{"compound": "Ag3CuS2", "space_group": "I4_1/a", "system": "n-type conduction", "method": "HSE06 + SOC", "highest power factor over relaxation time (with a coefficient of at least 100 microvolt per K, 300 K) [×10¹⁰ W/(m K² s)]": 8.7}
{"compound": "CaNb2O3(PO4)2", "space_group": "C2/c", "system": "n-type conduction", "method": "HSE06 + SOC", "Seebeck coefficient at 600 K (doping 1e+18 per cm³) [μV/K]": -738, "Seebeck coefficient at 600 K (doping 1e+19 per cm³) [μV/K]": -540, "Seebeck coefficient at 600 K (doping 1e+20 per cm³) [μV/K]": -342, "Seebeck coefficient at 600 K (doping 1e+21 per cm³) [μV/K]": -151}
{"compound": "SnSe3", "space_group": "P2_1/m", "method": "r2SCAN+rVV10", "rms displacement along one axis at 298 K (Sn) [Å]": 0.127, "rms displacement along one axis at 298 K (Se) [Å]": 0.145}
{"compound": "GeSi7", "space_group": "P-43m", "system": "electrons", "method": "HSE06 + SOC", "Seebeck coefficient at 300 K (doping 1e+18 per cm³) [μV/K]": -372, "Seebeck coefficient at 300 K (doping 1e+19 per cm³) [μV/K]": -197, "Seebeck coefficient at 300 K (doping 1e+20 per cm³) [μV/K]": -106, "Seebeck coefficient at 300 K (doping 1e+21 per cm³) [μV/K]": -45}
{"compound": "BaMnPtO6", "space_group": "P312", "system": "at 300 K", "method": "DFT-r2SCAN", "frequency below which heat is carried in 100 nm grains (50%) [cm-1]": 70, "frequency below which heat is carried in 100 nm grains (90%) [cm-1]": 221}
{"compound": "MgPt(BO3)2", "space_group": "R-3", "system": "T/K = 300", "method": "DFT-r2SCAN", "cubic forces at classical thermal displacements percent of harmonic": 12, "four phonon percent of heat carrying phonons scattering": 3, "tunnelling percent of conductivity": 1}
{"compound": "spinel magnesium thiochromite", "method": "DFT-r2SCAN", "energy above hull [meV/atom]": 0.0, "cohesive energy [eV/atom]": 4.18, "density [g/cm³]": 3.23}
{"compound": "chalcopyrite silver aluminum selenide", "system": "n-type conduction", "method": "r2SCAN + SOC", "Seebeck coefficient at 600 K (doping 1e+18 per cm³) [μV/K]": -355, "Seebeck coefficient at 600 K (doping 1e+19 per cm³) [μV/K]": -171, "Seebeck coefficient at 600 K (doping 1e+20 per cm³) [μV/K]": -53}
{"compound": "Ca4VF10", "space_group": "C2/m", "method": "r2SCAN+U", "rms displacement at 298 K (Ca, a) [Å]": 0.083, "rms displacement at 298 K (Ca, b) [Å]": 0.077, "rms displacement at 298 K (Ca, c) [Å]": 0.079, "rms displacement at 298 K (V, a) [Å]": 0.082, "rms displacement at 298 K (V, b) [Å]": 0.084, "rms displacement at 298 K (V, c) [Å]": 0.075}
{"compound": "Ba3Sc2TeO9", "space_group": "P6_3mc", "system": "free holes", "method": "HSE06 + SOC", "Seebeck coefficient at 600 K (doping 1e+18 per cm³) [μV/K]": 761, "Seebeck coefficient at 600 K (doping 1e+19 per cm³) [μV/K]": 563, "Seebeck coefficient at 600 K (doping 1e+20 per cm³) [μV/K]": 369, "Seebeck coefficient at 600 K (doping 1e+21 per cm³) [μV/K]": 198}
{"compound": "NiGeSbO6", "space_group": "P-31c", "method": "r2SCAN+U", "mean phonon frequency [cm-1]": 385, "Debye temperature of the mean phonon frequency [K]": 739, "widest phonon gap [cm-1]": 28, "zero point energy [meV/atom]": 71.6, "isochoric specific heat at 298 K [J/(g K)]": 0.475}
{"compound": "jeremejevite (Al6(BO3)5F3)", "system": "free holes", "method": "r2SCAN + SOC", "remark": "The holes are so heavy that they may hop rather than move in bands, which the calculation assumes", "Seebeck coefficient at 300 K (doping 1e+18 per cm³) [μV/K]": 749, "Seebeck coefficient at 300 K (doping 1e+19 per cm³) [μV/K]": 551, "Seebeck coefficient at 300 K (doping 1e+20 per cm³) [μV/K]": 354, "Seebeck coefficient at 300 K (doping 1e+21 per cm³) [μV/K]": 168}